PBEsol predicts that V_Ga[0] in monoclinic In6Ga (space group C2/m, #12) (28-atom cell, In-rich growth conditions) (remark: doubtful) has an E_f of 0.45 eV.
SCAN+rVV10 gives V_Ge[0] in CrCo2Ge Heusler alloy (supercell of 32 atoms) a DOS within ~0.4 eV of EF of 0.595 states/eV per atom, a spin polarisation near the Fermi level of 66.65 %, a total magnetic moment per cell of 28.07 Bohr magnetons and a largest on-site spin moment of 2.180 Bohr magnetons.